neutral aqueous hydrolysis of Si(OSiH3)(OH)2–OSiH3 (a cluster mimicking SiO2) at the Si–O bond (+3 explicit H2O, pure H2O, associative, not the lowest path found) was studied in r²SCAN-D4/SMD//B3LYP-D4 (remark: this method missed its lab check), where its Gibbs energy barrier at 25 °C (largest rise from the reactants or any minimum reached first) equals 77.9 kJ/mol. H3PO4 attack on the phosphosilicate glass (PSG) model cluster PO(OH)2-OSi(OH)3 in water with rupture of the P–O bond (3 further explicit waters, etchant at 1 mol/L, an alternative to the lowest path found, dissociative path) was studied in ωB97M-V/SMD//B3LYP-D4 (remark: this method missed its lab check; rough, as a constrained structure stands in for a saddle), where its Gibbs energy barrier at 25 °C (largest rise from the reactants or any minimum reached first) equals 162.2 kJ/mol. Si-Cl cleavage by OH⁻(aq) in SiCl(OH)2-Cl (3 additional explicit water molecules, 1 M etchant, associative pathway, not the lowest path found) was studied in LC-ωPBE-D3(BJ)/SMD//B3LYP-D4 (remark: this method missed its lab check), where its Gibbs energy barrier at 25 °C (largest rise from the reactants or any minimum reached first) equals 54.9 kJ/mol. Within ωB97M-V/C-PCM//B3LYP-D4, the aqueous cleavage of the Si-N bond of Si(OH)3-NHSiH3 (a cluster model of silicon nitride) by water (helped by acetic acid) (3 added explicit waters, c(etchant) = 1 mol/L, along the associative path) (remark: this method missed its lab check; ωB97M-V's Si-N barriers are far below those from measured etch rates) is found to have a Gibbs energy barrier at 25 °C (largest rise from the reactants or any minimum reached first) of 51.7 kJ/mol and a log10 of the Eyring rate per bond in s⁻¹ (25 °C, 1 mol/L of etchant) of 3.7. Within ωB97M-V/SMD//B3LYP-D4, Ge–Ge scission by HF in aqueous media (germanium modeled as the GeHF2–GeH3 cluster) (3 added explicit waters, c(etchant) = 1 mol/L, along the associative path) (remark: this method missed its lab check; the vibrations don't confirm a saddle; ωB97M-V's barriers for Ge and SiGe are far above those from measured etch rates) is found to have a Gibbs energy barrier at 25 °C (largest rise from the reactants or any minimum reached first) of 161.4 kJ/mol, a log10 of the Eyring rate per bond in s⁻¹ (25 °C, 1 mol/L of etchant) of -15.5 and a log10 of the second-order Eyring rate constant per bond in L mol⁻¹ s⁻¹ (25 °C, dilute limit) of -15.5. Within ωB97M-V/SMD//B3LYP-D4, Ge–Ge scission by H3PO4 in aqueous media (germanium modeled as the GeH2(GeH3)–GeH3 cluster) (explicit solvation by 3 further H2O, 1 mol dm⁻³ etchant, direct mechanism involving no adduct, as an alternative to the lowest route found) (remark: this method missed its lab check; ωB97M-V's barriers for Ge and SiGe are far above those from measured etch rates) is found to have a Gibbs energy barrier at 25 °C (largest rise from the reactants or any minimum reached first) of 169.6 kJ/mol. the aqueous cleavage of the Si-Si bond of Si(BH3⁻)(SiH3)(OH)-SiH3 (a cluster model of silicon with boron) by OH⁻ (3 added explicit waters, c(etchant) = 1 mol/L, along the associative path) was studied in ωB97M-V/C-PCM//B3LYP-D4 (remark: this method missed its lab check; continuum solvation is poor at so high a charge), where its Gibbs energy barrier at 25 °C (largest rise from the reactants or any minimum reached first) equals 70.1 kJ/mol and its log10 of the Eyring rate per bond in s⁻¹ (25 °C, 1 mol/L of etchant) equals 0.5. Within PBE0-D3(BJ)/SMD//B3LYP-D4, the aqueous cleavage of the Ge-Ge bond of Ge(GeH3)3-GeH3 (a cluster model of germanium) by OH⁻ (3 further explicit waters, etchant at 1 mol/L, direct path with no adduct) (remark: this method missed its lab check; ωB97M-V's barriers for Ge and SiGe are far above those from measured etch rates) is found to have a Gibbs energy barrier at 25 °C (largest rise from the reactants or any minimum reached first) of 118.8 kJ/mol and a log10 of the Eyring rate per bond in s⁻¹ (25 °C, 1 mol/L of etchant) of -8.0. Within PBE0-D3(BJ)/SMD//B3LYP-D4, the aqueous cleavage of the Si-O bond of Si(CH3)2(OH)-OH (a cluster model of a low-k organosilicate) by HF (3 further explicit waters, etchant at 1 mol/L, associative path) (remark: this method missed its lab check) is found to have a Gibbs energy barrier at 25 °C (largest rise from the reactants or any minimum reached first) of 86.7 kJ/mol and a log10 of the Eyring rate per bond in s⁻¹ (25 °C, 1 mol/L of etchant) of -2.4. the aqueous cleavage of the Si-O bond of Si-OH at a corner of the cage Si4O6, whose other corners bear H (a cluster model of SiO2) by HF with H3O⁺ (explicit solvation by 3 extra waters, 1 molar etchant in preassociated form, associative channel) was studied in LC-ωPBE-D3(BJ)/SMD//B3LYP-D4 (remark: this method missed its lab check), where its Gibbs energy barrier at 25 °C (largest rise from the reactants or any minimum reached first) equals 52.2 kJ/mol and its log10 of the Eyring rate per bond in s⁻¹ (25 °C, 1 mol/L of preassociated etchant) equals 3.6. Within ωB97M-V/SMD//B3LYP-D4, the aqueous cleavage of the Si-F bond of Si(OH)3-F by water (helped by NH4⁺) (3 added explicit waters, c(etchant) = 1 mol/L, along the associative path) (remark: this method missed its lab check) is found to have a Gibbs energy barrier at 25 °C (largest rise from the reactants or any minimum reached first) of 75.3 kJ/mol, a log10 of the Eyring rate per bond in s⁻¹ (25 °C, 1 mol/L of etchant) of -0.4 and a log10 of the second-order Eyring rate constant per bond in L mol⁻¹ s⁻¹ (25 °C, dilute limit) of -0.4. the aqueous cleavage of the Si-N bond of Si(OSi(OH)3)(OH)2-NHSiH3 (a cluster model of nitride with silica on it) by water (helped by H3PO4) (3 added explicit waters, c(etchant) = 1 mol/L, along the associative path) was studied in PBE0-D3(BJ)/SMD//B3LYP-D4 (remark: this method missed its lab check; ωB97M-V's Si-N barriers are far below those from measured etch rates), where its Gibbs energy barrier at 25 °C (largest rise from the reactants or any minimum reached first) equals 35.5 kJ/mol and its log10 of the Eyring rate per bond in s⁻¹ (25 °C, 1 mol/L of etchant) equals 6.6. Si–N bond cleavage in the silicon nitride cluster model Si(NHSiH3)2F-NHSiH3 by two HF molecules in aqueous solution (extra explicit H2O: 3, etchant: 1 mol/L, preassociated, mechanism: associative, path: alternative to lowest found) was studied in LC-ωPBE-D3(BJ)/SMD//B3LYP-D4 (remark: this method missed its lab check; ωB97M-V's Si-N barriers are far below those from measured etch rates), where its Gibbs energy barrier at 25 °C (largest rise from the reactants or any minimum reached first) equals 49.7 kJ/mol. the aqueous cleavage of the Si-H bond of Si(SiH3)3-H (a cluster model of silicon) by water (helped by ethylenediamine) (3 further explicit waters, etchant at 1 mol/L, associative path) was studied in LC-ωPBE-D3(BJ)/SMD//B3LYP-D4 (remark: this method missed its lab check), where its Gibbs energy barrier at 25 °C (largest rise from the reactants or any minimum reached first) equals 88.8 kJ/mol and its log10 of the Eyring rate per bond in s⁻¹ (25 °C, 1 mol/L of etchant) equals -2.8. Within ωB97M-V/C-PCM//B3LYP-D4, the aqueous cleavage of the Si-N bond of Si(NHSiH3)2F-NHSiH3 (a cluster model of silicon nitride) by water (helped by H2SO4) (3 further explicit waters, etchant at 1 mol/L, its parts already together, associative path) (remark: this method missed its lab check; ωB97M-V's Si-N barriers are far below those from measured etch rates) is found to have a Gibbs energy barrier at 25 °C (largest rise from the reactants or any minimum reached first, even off the path) of 95.7 kJ/mol and a log10 of the Eyring rate per bond in s⁻¹ (25 °C, 1 mol/L of preassociated etchant) of -4.0. Within PBE0-D3(BJ)/SMD//B3LYP-D4, the aqueous cleavage of the Si-O bond of Si(OPO(OH)2)(OSiH3)2-OSiH3 (a cluster model of SiO2) by HF2⁻ (3 added explicit waters, c(etchant) = 1 mol/L, along the associative path) (remark: this method missed its lab check) is found to have a Gibbs energy barrier at 25 °C (largest rise from the reactants or any minimum reached first) of 35.3 kJ/mol and a log10 of the Eyring rate per bond in s⁻¹ (25 °C, 1 mol/L of etchant) of 6.6.